As measured, GaAsO4 (P3121) has a formation enthalpy of -240.6 kcal/mol (298 K).
Q: What does DFT (LDA) give for GaAsO4 in #141 (remark: doubtful: it includes the strain energy of another functional's geometry)?
A: The formation energy is -1.6 eV per atom.

Task: estimate the r2SCAN+rVV10 result for Ti2RuCu in #225.
Answer: formation energy -0.4 eV per atom

Task: estimate the rMS-RPBEl result for PtPdNi2Si2 in #99.
Answer: formation energy -0.7 eV per atom

Q: What does DFT-PBEsol give for ZrCu2Zn in #225?
A: The formation energy is -0.2 eV per atom.

Q: What does DFT-r2SCAN give for Ta2TiCo9 in #164?
A: The formation energy is -0.1 eV per atom.

Q: What does MS1 give for LaPdGa5 in #123?
A: The formation energy is -0.6 eV per atom.

Q: What does DFT-r2SCAN give for Mg3CdZn2S6 in #156?
A: The formation energy is -1.3 eV per atom.

Q: What does DFT-PBEsol give for Ta2W3Ru2 in #166?
A: The formation energy is 0.0 eV per atom.

Task: estimate the DFT-PBEsol result for Pb3SeO4I2 in #38.
Answer: formation energy -1.0 eV per atom

Task: estimate the OFR2 result for ScAu3Al2 in #123.
Answer: formation energy -0.5 eV per atom

Q: What does DFT-r2SCAN give for K2Tl2SeS3 in Fmm2?
A: The formation energy is -0.8 eV per atom.

Q: What does BEEF-vdW give for HfSe2Br2 in #12?
A: The formation energy is -1.2 eV per atom.